ZrAl2Si (I4/mmm, tetragonal) by r²SCAN → nearest neighbours (Al–Al) 2.72 Å, nearest neighbours (Zr–Si) 2.72 Å
Mg6Ni2Ag (Immm, orthorhombic) by r²SCAN → absorption of a small sphere in water (400 to 700 nm) 13 μm²/μm³, absorption of a small sphere in water (700 to 1350 nm) 3.9 μm²/μm³
Cu2AgAu6 (C2/m, monoclinic) by r²SCAN → states at Fermi level with spin-orbit coupling 0.28 per eV per atom
HfV2O6 (Cm, monoclinic) by r2SCAN+U → formation energy -2.87 eV per atom
SrHg2 (Imma) by r²SCAN → permittivity at 633 nm (ε1) -7.9, permittivity at 633 nm (ε2) 15
SrBiS2F (P4/nmm, tetragonal) by r2SCAN+rVV10 → mean Bader basin volume (Sr) 17.0 Å³, mean Bader basin volume (Bi) 23.0 Å³, mean Bader basin volume (S) 29.8 Å³, mean Bader basin volume (F) 13.3 Å³
Ca6Pt2O (P21/c) by r²SCAN → mean Bader charge (Ca) 1.26 e, mean Bader charge (Pt) -3.00 e, mean Bader charge (O) -1.58 e
Au2In (I4/mmm) by r²SCAN → calculated band gap 0.00 eV